Calculated properties

Calculations on Na3SI in Pm-3m with r²SCAN yield a calculated band-gap energy of 3.1 eV.
With MACE-MPA-0 (machine-learned potential), we obtain for Ba2TiNbS6 in P-3m1 a largest normal-mode wavenumber at the simulation cell's Brillouin-zone center of 356.3 1/cm.
With HSE, we obtain for orthorhombic BaTiO3 (under +2.4% of biaxial strain in the (001) plane) a calculated maximum bandgap in the neighbourhood of the Fermi energy of 3.557 eV and a calculated energy of the lowest unoccupied state relative to the highest occupied state of 3.557 eV. Measurements on unstrained BaTiO3 (perovskite, P4mm) find a band gap of 3.3 eV (approximate).
Calculations on the intermetallic Li3Al2(0001) surface in R-3m, #166 (18.8 Å film) with GGA-PBE yield a surface formation energy of 1.9 J/m^2.
Calculations on a neutral indium-site vacancy (next to 1 As and 3 Sb) in In3NAsSb in P3m1, #156 (24-atom cell) with GGA-PBE yield an average outward breathing displacement of the defect's nearest neighbours of -0.480 Å and a max. displacement of host atoms of 0.548 Å.
Calculations on a neutral monovacancy in t-Se (27-atom cell, from the pure elements) with RPBE (remark: doubtful: it includes the strain energy of another functional's geometry) yield a ΔEf of 0.7 eV.
With GGA-PBE, we obtain for a (110) film of CuInAl (about 9 Å thick, with Tl for the outermost In) a work function of 4.2 eV.
With GGA-PBEsol, we obtain for In3Al3Sb3PAs2 in Cm, #8 a mixing enthalpy with respect to Cm In3Al3P4As2 and Cm In3Al3Sb4As2 of 16.57 meV atom⁻¹.